| formula | symmetry | case | method | VBM depth below vacuum [eV] |
|---|---|---|---|---|
| In₃PSb₂ | Imm2 | (010)-oriented surface, 13.4 Å thick layer | HSEsol | 5.01 |